Relaxed structures from a DFT study of these cases:
- As on Ga's site with added H near the interface of Al2O3 on cation-terminated In0.5Ga0.5As(001)
- As on Ga's site near the interface of Al2O3 on cation-terminated In0.5Ga0.5As(001)

They can include metastable forms and reference structures, such as a clean host or a free molecule. Learned potentials proposed many of the starting structures, and made any amorphous part.

A periodic cell (Al58As49Ga27H3In28O98, charge +1), relaxed in r2SCAN:
263
Lattice="11.849 0 0 0 11.7451 0 0.4268 0.5867 31.418" pbc="T T T"
In 0.473 0.097 0.031
Ga 9.122 3.114 0.064
O 7.905 10.601 0.108
Ga 2.673 3.289 0.206
In 11.469 6.59 0.252
In 6.144 0.042 0.428
Ga 2.931 9.155 0.843
Ga 9 9.275 0.812
As 4.399 4.723 1.499
As 7.661 1.797 1.627
As 10.292 4.675 1.617
As 7.546 7.464 1.683
As 1.71 1.64 1.798
As 1.578 7.449 1.818
As 10.569 10.77 1.879
As 4.449 10.613 1.991
In 5.926 3.224 3.034
In 0.096 3.202 3.077
Ga 8.913 6.062 3.134
Ga 9.01 0.353 3.177
Ga 3.134 6.062 3.176
In 6.02 8.931 3.245
In 0.11 9.098 3.295
Ga 3.031 0.329 3.369
As 1.719 4.607 4.623
As 7.504 4.675 4.617
As 10.337 7.481 4.585
As 7.678 10.496 4.59
As 4.47 1.788 4.709
As 10.36 1.787 4.683
As 4.362 7.576 4.72
As 1.719 10.531 4.768
Ga 9.217 3.537 5.878
In 5.974 0.113 6.036
Ga 9.015 8.961 6.026
In 0.154 6.128 6.097
In 11.916 0.24 6.183
Ga 3.039 3.189 6.169
In 5.989 6.14 6.188
Ga 3.038 9.053 6.212
H 8.334 2.295 7.173
As 10.368 10.339 7.49
As 1.658 1.738 7.644
As 4.389 4.668 7.635
As 1.696 7.571 7.646
As 7.609 7.634 7.596
As 10.376 4.715 7.656
As 4.396 10.533 7.653
As 7.254 1.478 7.923
Ga 3.024 0.28 9.109
Ga 3.063 6.139 9.107
Ga 8.962 6.197 9.085
In 11.937 9.033 9.086
In 6.014 9.081 9.101
As 9.054 0.215 9.199
In 11.926 3.186 9.165
In 5.904 3.314 9.257
As 4.348 1.747 10.625
As 1.666 4.727 10.579
As 7.634 4.746 10.592
As 4.421 7.603 10.582
As 10.346 7.593 10.592
As 1.627 10.571 10.552
As 7.586 10.526 10.659
As 10.352 1.855 10.792
Ga 2.998 9.079 11.979
In 11.962 0.282 12.149
In 6.041 0.379 12.091
Ga 3.001 3.263 12.051
In 6.042 6.195 12.113
In 11.949 6.167 12.122
Ga 9.004 9.041 12.084
Ga 8.99 3.359 12.151
As 4.396 10.536 13.368
As 1.659 1.857 13.546
As 7.633 1.87 13.543
As 4.415 4.688 13.508
As 10.322 10.512 13.538
As 10.372 4.734 13.646
As 7.656 7.626 13.614
As 1.672 7.686 13.567
Ga 3.093 0.307 14.776
Ga 8.993 0.329 14.925
In 5.985 9.182 14.922
Ga 3.058 6.161 14.954
In 5.961 3.242 15.061
Ga 9.026 6.143 15.144
In 11.816 9.019 15.11
In 11.929 3.251 15.168
As 1.622 10.738 16.22
As 7.459 10.806 16.325
As 4.509 1.496 16.358
As 4.504 7.598 16.397
As 10.373 1.604 16.531
As 1.783 4.75 16.511
As 7.651 4.586 16.559
As 10.39 7.492 16.742
Ga 2.91 9.092 17.424
Ga 8.764 9.165 17.523
Ga 3.078 2.939 17.64
In 6.422 6.487 17.817
In 0.442 0.501 18.045
Ga 8.887 2.855 18.031
O 1.534 8.044 18.156
In 6.095 0.428 18.311
In 0.526 6.221 18.342
O 7.382 8.209 18.402
O 1.626 2.154 18.584
O 7.869 1.524 18.937
O 4.354 3.36 18.943
H 9.659 3.75 19.034
O 2.821 10.062 19.097
O 8.754 10.213 19.139
O 3.377 6.045 19.513
O 4.338 0.732 19.599
Al 1.367 9.022 19.598
O 5.74 10.289 19.682
O 0.75 4.646 19.777
Al 4.593 4.866 19.79
O 6.081 5.863 19.799
Al 7.234 9.337 19.779
O 11.51 9.357 19.833
O 11.688 11.783 19.972
Al 1.17 2.977 20.077
Al 10.212 10.672 20.14
Al 4.055 10.819 20.154
O 11.82 6.98 20.477
Al 4.396 2.273 20.579
Al 8.042 1.494 20.758
O 11.484 2.523 20.814
O 6.298 2.219 20.901
O 2.291 8.344 20.947
Al 3.121 6.836 21.002
O 9.605 0.515 21.125
O 2.624 2.949 21.086
O 7.217 8.239 21.204
Al 0.487 5.533 21.264
Al 11.03 8.362 21.339
O 4.779 4.045 21.373
Al 6.226 6.738 21.37
O 9.615 9.569 21.422
O 8.59 3.118 21.505
Al 11.448 0.875 21.652
O 3.223 10.633 21.806
Al 10.32 3.306 21.941
Al 6.734 3.708 21.912
O 7.37 11.935 21.915
O 2.153 5.68 22.001
O 4.576 6.944 21.99
O 4.33 1.217 22.169
O 10.985 4.926 22.239
O 1.281 0.938 22.385
Al 3.097 4.093 22.435
O 6.952 5.457 22.362
O 9.923 7.409 22.467
Al 8.522 8.571 22.5
O 0.366 9.07 22.519
Al 2.185 9.263 22.474
Al 6.011 1.102 22.603
Al 9.005 11.5 22.809
Al 2.903 12.12 22.816
O 10.887 11.458 23.047
O 11.04 2.317 23.234
O 6.54 2.71 23.361
Al 10.3 6.048 23.493
O 1.632 3.756 23.602
O 2.909 8.106 23.635
O 4.187 4.752 23.699
O 8.575 9.977 23.678
Al 1.079 2.068 23.792
Al 3.837 6.564 23.806
O 7.636 7.696 23.832
Al 11.833 10.233 23.821
O 8.852 1.182 23.945
Al 7.284 6.002 24.053
O 1.818 10.339 24.075
O 8.973 5.186 24.239
O 6.187 0.467 24.37
O 2.826 1.292 24.357
O 11.784 6.37 24.433
Al 7.347 1.785 24.604
Al 1.212 5.116 24.723
O 5.323 6.811 24.723
Al 10.342 1.667 24.881
Al 8.203 8.94 25.098
Al 2.429 8.985 25.098
O 12.121 1.451 25.227
Al 5.071 4.622 25.233
O 6.827 4.778 25.249
O 11.046 9.549 25.234
O 2.66 5.946 25.252
O 6.382 9.541 25.39
O 9.501 7.559 25.551
Al 8.564 4.135 25.696
Al 11.432 7.768 25.702
O 10.261 3.345 25.767
Al 6.1 11.22 25.838
Al 3.722 1.447 25.877
Al 5.425 8.155 25.888
O 4.662 3.004 25.961
O 7.85 2.517 26.076
O 1.273 8.309 26.215
O 3.758 8.751 26.215
O 1.064 4.298 26.301
O 9.776 12.231 26.254
O 4.596 11.786 26.538
O 8.617 9.689 26.701
Al 10.309 10.496 26.693
Al 0.767 1.036 26.831
O 4.563 5.339 26.894
Al 2.65 5.094 27.011
Al 9.404 6.634 27.047
O 11.168 6.553 27.042
O 2.422 1.473 27.118
Al 11.445 3.652 27.071
O 6.6 7.459 27.075
O 12.119 11.164 27.055
O 8.758 5.02 27.25
O 6.969 12.038 27.193
Al 8.485 1.254 27.346
Al 2.625 8.08 27.588
Al 4.887 3.645 27.729
O 11.581 2.059 27.862
O 1.947 6.436 27.981
Al 7.658 8.813 28.032
Al 5.627 6.312 28.11
O 3.132 3.795 28.203
O 10.846 9.43 28.203
Al 5.436 12.088 28.338
Al 12.136 6.187 28.434
O 4.192 7.542 28.397
O 6.089 9.692 28.447
O 4.941 2.075 28.467
O 8.854 2.634 28.541
O 6.301 4.59 28.465
O 8.889 7.44 28.463
Al 12.231 10.399 28.609
Al 3.109 1.936 28.747
Al 8.045 4.189 28.702
O 11.767 4.478 28.675
O 1.979 9.508 28.684
O 9.256 12.013 28.788
O 3.735 11.885 29.143
Al 10.555 1.406 29.199
Al 5.214 8.544 29.421
Al 10.019 8.451 29.451
O 8.462 9.472 29.53
O 6.203 7.089 29.733
O 11.455 7.158 29.671
O 11.757 11.759 29.707
Al 3.043 10.456 29.752
Al 8.092 11.134 29.763
O 6.54 12.01 29.814
O 1.752 2.118 29.915
Al 0.657 3.516 29.996
O 8.343 4.721 30.421
O 10.914 2.652 30.558
O 4.198 9.361 30.577
H 4.166 3.248 30.675
O 1.501 4.633 31.055
O 10.498 8.799 31.173
O 2.151 10.76 31.241
In 6.967 6.184 31.405

A periodic cell (Al58As49Ga27H3In28O98, charge +1), relaxed in r2SCAN:
263
Lattice="11.849 0 0 0 11.7451 0 0.4268 0.5867 31.418" pbc="T T T"
In 0.5 0.084 0.047
Ga 9.122 3.083 0.06
O 7.927 10.577 0.115
Ga 2.678 3.271 0.224
In 11.468 6.566 0.257
In 6.185 0.046 0.431
Ga 2.951 9.139 0.842
Ga 9.009 9.246 0.833
As 4.42 4.694 1.512
As 10.306 4.628 1.602
As 7.685 1.787 1.657
As 7.568 7.42 1.72
As 1.733 1.629 1.83
As 1.601 7.423 1.802
As 10.585 10.752 1.881
As 4.488 10.599 1.963
In 0.087 3.175 3.112
In 5.956 3.232 3.079
Ga 8.911 5.946 3.146
Ga 9.053 0.336 3.211
Ga 3.152 6.046 3.173
In 6.039 8.929 3.247
In 0.14 9.075 3.275
Ga 3.115 0.319 3.36
As 10.367 7.391 4.503
As 1.742 4.588 4.62
As 7.682 10.495 4.612
As 10.329 1.813 4.727
As 7.557 4.585 4.704
As 4.387 7.564 4.714
As 1.796 10.51 4.713
As 4.538 1.759 4.754
Ga 8.994 8.831 5.89
In 0.16 0.292 6.043
In 0.156 6.089 6.089
In 6.117 0.191 6.176
Ga 3.072 3.182 6.162
Ga 8.989 3.234 6.215
In 6.012 6.115 6.165
Ga 3.089 9.061 6.199
As 10.694 10.048 7.116
As 1.657 1.746 7.638
As 4.412 4.661 7.639
As 10.352 4.725 7.635
As 1.744 7.545 7.614
As 7.62 7.64 7.588
As 4.424 10.573 7.647
As 7.578 1.8 7.756
H 9.719 10.845 7.969
Ga 3.036 0.303 9.097
In 11.927 3.252 9.111
Ga 3.097 6.141 9.092
Ga 8.977 6.203 9.081
In 0.156 8.975 9.089
In 6.054 9.144 9.085
In 5.964 3.28 9.199
As 9.024 0.482 9.306
As 1.609 10.608 10.53
As 4.345 1.796 10.599
As 1.65 4.77 10.577
As 7.588 4.802 10.588
As 4.428 7.66 10.562
As 10.31 7.66 10.584
As 7.557 10.696 10.654
As 10.298 1.96 10.787
Ga 2.992 3.304 12.028
Ga 2.978 9.113 11.964
In 11.912 0.296 12.115
In 5.964 0.433 12.127
In 6.009 6.246 12.111
In 11.917 6.222 12.105
Ga 8.972 9.144 12.059
Ga 8.903 3.446 12.171
As 4.347 10.564 13.384
As 1.616 1.895 13.501
As 4.395 4.722 13.505
As 10.299 10.558 13.548
As 7.598 1.908 13.554
As 10.353 4.777 13.636
As 1.657 7.717 13.556
As 7.636 7.69 13.585
Ga 3.034 0.343 14.768
Ga 8.971 0.378 14.935
Ga 3.038 6.19 14.95
In 5.962 9.219 14.921
In 5.93 3.28 15.072
Ga 9.002 6.193 15.127
In 11.801 9.045 15.102
In 11.91 3.287 15.156
As 1.594 10.762 16.226
As 4.48 1.514 16.343
As 7.444 10.834 16.327
As 4.489 7.624 16.391
As 10.359 1.646 16.532
As 7.635 4.624 16.55
As 1.77 4.771 16.508
As 10.378 7.518 16.733
Ga 2.896 9.116 17.419
Ga 8.751 9.186 17.519
Ga 3.066 2.954 17.64
In 6.402 6.512 17.819
In 0.419 0.524 18.047
Ga 8.868 2.887 18.035
O 1.524 8.06 18.152
In 6.084 0.444 18.31
In 0.525 6.233 18.351
O 7.371 8.229 18.399
O 1.616 2.167 18.582
O 7.863 1.542 18.932
O 4.348 3.368 18.939
H 9.631 3.788 19.04
O 2.817 10.074 19.096
O 8.751 10.226 19.138
O 3.372 6.05 19.511
O 4.334 0.74 19.593
Al 1.365 9.035 19.599
O 5.737 10.299 19.685
O 0.746 4.651 19.779
Al 4.59 4.872 19.791
O 6.076 5.872 19.797
Al 7.231 9.348 19.785
O 11.508 9.363 19.837
O 11.685 11.788 19.971
Al 1.166 2.982 20.081
Al 10.21 10.676 20.142
Al 4.052 10.827 20.156
O 11.815 6.981 20.473
Al 4.394 2.278 20.58
Al 8.04 1.497 20.757
O 11.48 2.527 20.815
O 6.296 2.222 20.899
O 2.288 8.347 20.945
Al 3.118 6.838 21.004
O 9.602 0.516 21.124
O 2.623 2.951 21.086
O 7.214 8.242 21.204
Al 0.482 5.536 21.267
Al 11.027 8.364 21.339
O 4.776 4.047 21.371
Al 6.223 6.74 21.373
O 9.609 9.567 21.417
O 8.588 3.118 21.507
Al 11.447 0.878 21.656
O 3.221 10.633 21.805
Al 10.317 3.307 21.947
Al 6.734 3.707 21.915
O 7.368 11.934 21.911
O 2.15 5.681 22
O 4.573 6.942 21.99
O 4.329 1.214 22.165
O 10.982 4.928 22.243
O 1.281 0.939 22.386
Al 3.094 4.095 22.436
O 6.95 5.456 22.361
O 9.924 7.41 22.468
Al 8.521 8.569 22.501
O 0.366 9.068 22.519
Al 2.185 9.261 22.476
Al 6.009 1.097 22.605
Al 9.004 11.498 22.809
Al 2.903 12.118 22.817
O 10.888 11.453 23.041
O 11.041 2.314 23.236
O 6.539 2.705 23.36
Al 10.298 6.051 23.5
O 1.632 3.755 23.602
O 2.909 8.103 23.634
O 4.188 4.749 23.699
O 8.577 9.974 23.678
Al 1.08 2.066 23.795
Al 3.838 6.562 23.812
O 7.64 7.692 23.832
Al 11.833 10.23 23.822
O 8.855 1.177 23.944
Al 7.283 5.998 24.055
O 1.819 10.336 24.074
O 8.972 5.18 24.239
O 6.19 0.46 24.368
O 2.829 1.289 24.358
O 11.787 6.367 24.434
Al 7.349 1.78 24.603
Al 1.212 5.113 24.727
O 5.328 6.81 24.721
Al 10.342 1.662 24.886
Al 8.208 8.935 25.099
Al 2.432 8.982 25.1
O 12.123 1.442 25.227
Al 5.073 4.612 25.233
O 6.827 4.771 25.248
O 11.05 9.544 25.235
O 2.662 5.942 25.253
O 6.389 9.535 25.391
O 9.508 7.55 25.549
Al 8.566 4.129 25.699
Al 11.438 7.764 25.706
O 10.267 3.34 25.771
Al 6.108 11.214 25.839
Al 3.728 1.437 25.88
Al 5.431 8.151 25.891
O 4.667 2.994 25.961
O 7.855 2.511 26.073
O 1.278 8.305 26.217
O 3.762 8.745 26.213
O 1.068 4.289 26.302
O 9.78 12.225 26.256
O 4.603 11.777 26.537
O 8.625 9.681 26.701
Al 10.314 10.49 26.698
Al 0.775 1.025 26.83
O 4.566 5.33 26.891
Al 2.656 5.084 27.014
O 11.174 6.543 27.042
Al 9.41 6.625 27.046
O 2.429 1.462 27.121
Al 11.451 3.641 27.077
O 6.608 7.45 27.073
O 12.125 11.154 27.058
O 6.978 12.031 27.192
O 8.758 5.014 27.25
Al 8.492 1.252 27.353
Al 2.634 8.071 27.589
Al 4.892 3.635 27.73
O 11.588 2.045 27.863
O 1.954 6.428 27.981
Al 7.666 8.805 28.033
Al 5.633 6.303 28.109
O 3.138 3.783 28.204
O 10.855 9.419 28.205
Al 5.452 12.078 28.345
Al 12.142 6.176 28.436
O 4.202 7.532 28.393
O 6.096 9.684 28.442
O 4.951 2.065 28.467
O 8.837 2.627 28.539
O 6.301 4.585 28.465
O 8.896 7.431 28.462
Al 0.396 10.383 28.609
Al 8.044 4.183 28.705
O 11.777 4.466 28.679
O 1.992 9.497 28.684
Al 3.119 1.923 28.752
O 9.276 12.005 28.792
O 3.749 11.874 29.146
Al 10.592 1.371 29.209
Al 5.226 8.534 29.419
Al 10.027 8.439 29.454
O 8.471 9.462 29.527
O 6.213 7.079 29.734
O 11.463 7.148 29.672
O 11.784 11.738 29.714
Al 3.056 10.445 29.754
Al 8.114 11.123 29.77
O 6.564 12.003 29.816
O 1.76 2.103 29.92
Al 0.665 3.503 30.003
O 8.347 4.706 30.425
O 10.924 2.629 30.554
O 4.21 9.348 30.574
H 4.165 3.23 30.684
O 1.509 4.616 31.063
O 10.499 8.777 31.179
O 2.169 10.746 31.245
In 6.972 6.175 31.413

A periodic cell (Al58As49Ga27H3In28O98, charge +1), relaxed in r2SCAN:
263
Lattice="11.849 0 0 0 11.7451 0 0.4268 0.5867 31.418" pbc="T T T"
In 0.486 0.089 0.035
Ga 9.108 3.079 0.062
O 7.891 10.566 0.121
Ga 2.669 3.271 0.228
In 11.456 6.568 0.255
In 6.153 0.041 0.436
Ga 2.926 9.137 0.841
Ga 8.98 9.236 0.826
As 4.399 4.699 1.513
As 10.278 4.642 1.6
As 7.667 1.777 1.657
As 7.542 7.418 1.719
As 1.703 1.626 1.828
As 1.575 7.428 1.813
As 10.564 10.747 1.861
As 4.449 10.598 1.978
In 0.071 3.202 3.088
In 5.929 3.22 3.072
Ga 9.032 0.307 3.2
Ga 3.129 6.047 3.177
Ga 8.887 5.961 3.155
In 6.015 8.925 3.246
In 0.081 9.066 3.272
Ga 3.066 0.316 3.371
As 10.343 7.398 4.536
As 1.722 4.589 4.628
As 7.662 10.478 4.606
As 4.5 1.752 4.747
As 10.298 1.829 4.699
As 7.537 4.576 4.685
As 4.363 7.563 4.716
As 1.742 10.468 4.743
In 0.321 0.508 5.935
Ga 8.944 8.81 5.923
In 0.135 6.084 6.106
In 6.101 0.196 6.155
Ga 3.077 3.2 6.171
Ga 8.957 3.237 6.217
In 5.974 6.077 6.151
Ga 3.086 9.05 6.234
H 10.68 11.21 6.832
As 10.343 4.703 7.64
As 1.71 7.558 7.619
As 7.569 7.567 7.59
As 4.436 10.566 7.646
As 1.691 1.794 7.709
As 7.564 1.786 7.703
As 4.395 4.662 7.66
As 10.061 10.056 7.653
Ga 3.063 0.278 9.12
Ga 3.079 6.16 9.111
Ga 8.971 6.178 9.092
In 0.14 9.018 9.08
In 6.059 9.116 9.085
As 9.107 0.406 9.179
In 5.984 3.264 9.187
In 11.897 3.263 9.178
As 1.616 10.605 10.544
As 4.378 1.778 10.601
As 1.674 4.761 10.591
As 7.602 4.772 10.6
As 10.345 7.618 10.582
As 4.432 7.654 10.57
As 7.632 10.648 10.584
As 10.307 1.939 10.81
Ga 3.021 3.289 12.035
Ga 2.995 9.108 11.972
Ga 9.008 9.109 12.041
In 11.927 0.319 12.127
In 6.054 0.407 12.074
In 6.028 6.233 12.11
In 11.942 6.2 12.125
Ga 8.948 3.432 12.184
As 4.398 10.568 13.351
As 1.653 1.884 13.515
As 4.415 4.715 13.509
As 10.316 10.545 13.536
As 7.622 1.899 13.554
As 1.673 7.716 13.565
As 7.657 7.68 13.582
As 10.371 4.773 13.66
Ga 3.085 0.333 14.757
Ga 8.987 0.36 14.929
In 5.98 9.209 14.911
Ga 3.054 6.184 14.952
In 5.953 3.27 15.069
Ga 9.02 6.193 15.136
In 11.813 9.046 15.104
In 11.931 3.272 15.161
As 1.624 10.76 16.213
As 7.454 10.827 16.324
As 4.5 1.513 16.35
As 4.504 7.621 16.389
As 10.374 1.628 16.529
As 1.783 4.768 16.509
As 7.652 4.617 16.551
As 10.39 7.522 16.739
Ga 2.907 9.11 17.419
Ga 8.758 9.184 17.521
Ga 3.075 2.951 17.639
In 6.416 6.505 17.817
In 0.44 0.514 18.041
Ga 8.885 2.876 18.031
O 1.533 8.057 18.152
In 6.093 0.441 18.308
In 0.528 6.231 18.345
O 7.381 8.224 18.401
O 1.625 2.164 18.581
O 7.87 1.539 18.933
O 4.354 3.367 18.941
H 9.65 3.773 19.038
O 2.821 10.072 19.095
O 8.753 10.226 19.14
O 3.376 6.05 19.512
O 4.339 0.739 19.596
Al 1.37 9.032 19.597
O 5.74 10.297 19.684
O 0.75 4.651 19.777
Al 4.595 4.872 19.79
O 6.08 5.871 19.797
Al 7.234 9.347 19.783
O 11.513 9.362 19.836
O 11.689 11.788 19.967
Al 1.171 2.982 20.077
Al 10.214 10.676 20.139
Al 4.056 10.826 20.154
O 11.819 6.982 20.474
Al 4.397 2.278 20.578
Al 8.044 1.498 20.756
O 11.486 2.526 20.816
O 6.3 2.221 20.899
O 2.292 8.348 20.945
Al 3.121 6.839 21.003
O 9.607 0.517 21.124
O 2.625 2.951 21.086
O 7.217 8.242 21.205
Al 0.485 5.536 21.265
Al 11.03 8.365 21.338
O 4.78 4.048 21.372
Al 6.226 6.741 21.371
O 9.614 9.57 21.419
O 8.592 3.119 21.506
Al 11.45 0.876 21.65
O 3.223 10.635 21.806
Al 10.321 3.307 21.945
Al 6.736 3.708 21.913
O 7.373 11.936 21.912
O 2.153 5.682 22.001
O 4.576 6.944 21.99
O 4.331 1.218 22.166
O 10.985 4.927 22.24
O 1.282 0.939 22.385
Al 3.096 4.095 22.435
O 6.953 5.457 22.361
O 9.925 7.41 22.467
Al 8.523 8.571 22.5
O 0.367 9.069 22.519
Al 2.187 9.263 22.475
Al 6.012 1.101 22.602
Al 9.007 11.499 22.807
Al 2.905 12.122 22.815
O 10.89 11.455 23.042
O 11.041 2.318 23.238
O 6.543 2.708 23.36
Al 10.299 6.049 23.495
O 1.633 3.755 23.602
O 2.91 8.104 23.634
O 4.188 4.75 23.699
O 8.577 9.976 23.678
Al 1.078 2.067 23.793
Al 3.838 6.562 23.808
O 7.638 7.694 23.832
Al 11.834 10.231 23.821
O 8.856 1.177 23.946
Al 7.284 6 24.054
O 1.818 10.337 24.076
O 8.973 5.182 24.24
O 6.189 0.463 24.368
O 2.828 1.29 24.357
O 11.784 6.367 24.434
Al 7.349 1.781 24.602
Al 1.211 5.113 24.725
O 5.325 6.81 24.722
Al 10.342 1.664 24.885
Al 8.205 8.937 25.098
Al 2.43 8.982 25.099
O 12.121 1.446 25.228
Al 5.071 4.617 25.233
O 6.827 4.774 25.248
O 11.047 9.546 25.234
O 2.66 5.942 25.253
O 6.384 9.538 25.392
O 9.503 7.555 25.551
Al 8.564 4.13 25.698
Al 11.433 7.764 25.703
O 10.263 3.342 25.771
Al 6.103 11.217 25.838
Al 3.723 1.441 25.879
Al 5.427 8.152 25.889
O 4.662 2.999 25.962
O 7.851 2.512 26.074
O 1.274 8.305 26.216
O 3.759 8.746 26.215
O 1.065 4.293 26.302
O 9.777 12.227 26.26
O 4.598 11.781 26.538
O 8.619 9.684 26.701
Al 10.31 10.491 26.694
Al 0.771 1.029 26.831
O 4.562 5.334 26.893
Al 2.652 5.087 27.012
O 11.169 6.545 27.042
Al 9.406 6.627 27.046
O 2.425 1.467 27.121
Al 11.447 3.644 27.076
O 6.601 7.455 27.076
O 12.122 11.157 27.055
O 6.971 12.032 27.196
O 8.755 5.016 27.251
Al 8.486 1.252 27.353
Al 2.629 8.073 27.588
Al 4.887 3.639 27.729
O 11.583 2.05 27.864
O 1.95 6.43 27.981
Al 7.66 8.808 28.032
Al 5.627 6.306 28.11
O 3.133 3.788 28.206
O 10.849 9.422 28.204
Al 5.441 12.082 28.343
Al 12.138 6.179 28.434
O 4.195 7.536 28.397
O 4.943 2.069 28.468
O 8.842 2.63 28.539
O 6.298 4.587 28.466
O 8.89 7.432 28.462
O 6.091 9.687 28.451
Al 0.389 10.387 28.606
Al 8.041 4.184 28.704
O 11.77 4.471 28.68
O 1.985 9.5 28.682
Al 3.112 1.93 28.75
O 9.258 12.009 28.8
O 3.739 11.878 29.146
Al 10.573 1.382 29.204
Al 5.218 8.536 29.424
Al 10.02 8.442 29.451
O 8.466 9.465 29.526
O 6.205 7.079 29.737
O 11.462 7.155 29.669
O 11.769 11.744 29.708
Al 3.048 10.447 29.752
Al 8.094 11.124 29.771
O 6.545 12.007 29.82
O 1.752 2.108 29.918
Al 0.656 3.506 30.003
O 8.335 4.702 30.427
O 10.915 2.631 30.557
O 4.199 9.35 30.578
H 4.155 3.219 30.695
O 1.498 4.615 31.07
O 10.482 8.77 31.18
O 2.152 10.746 31.239
In 6.959 6.168 31.412
